Simulation summary

rVV10 gives SiGe in P3m1, No. 156 a hole mass (harmonic mean over directions) of 0.157 m_e.